DFT results

- F⁺ elimination from InFCl₂⁺ in vacuum to yield InCl₂: ωB97M-V//ωB97X-D3(BJ) (remark: not checked against measurements) reaction energy for dissociation at 0 K 10.57 eV
- the gas-phase dissociation GeMe3(OiPr)⁺ → GeMe2(OiPr)⁺ + CH3: ωB97M-V//ωB97X-D3(BJ) (remark: not checked against measurements) reaction energy for dissociation at 0 K 0.90 eV
- gas-phase dissociation CoO(OH)2⁺ (rearranged) → CoO(OH)⁺ + OH: ωB97M-V//ωB97X-D3(BJ) (remark: not checked against measurements; unsure, as CCSD(T) disagrees; spin-contaminated; a ground state's spin is unsure) reaction energy for dissociation at 0 K 3.09 eV
- bond cleavage in isolated RuI(CO)⁻ giving RuI⁻ + CO: ωB97M-V//ωB97X-D3(BJ) (remark: not checked against measurements) reaction energy for dissociation at 0 K 2.70 eV
- gas-phase dissociation Mo(NtBu)Cl2⁻ → MoCl2⁻ + NtBu: ωB97M-V//ωB97X-D3(BJ) (remark: not checked against measurements; a ground state's spin is unsure) reaction energy for dissociation at 0 K 4.02 eV
- gas-phase dissociation SnCl2(OMe)⁺ → SnCl(OMe) + Cl⁺: ωB97M-V//ωB97X-D3(BJ) (remark: not checked against measurements) reaction energy for dissociation at 0 K 6.45 eV
- bond cleavage in isolated Al(CF₃)Cl⁻ giving AlCl⁻ + CF₃: ωB97M-V//ωB97X-D3(BJ) (remark: not checked against measurements) reaction energy for dissociation at 0 K 3.67 eV
- cleavage of free Al(OH)₃⁺ into Al(OH)₂ and OH with the charge remaining on Al(OH)₂: ωB97M-V//ωB97X-D3(BJ) (remark: not checked against measurements; a structure keeps a stray imaginary mode) reaction energy for dissociation at 0 K 1.77 eV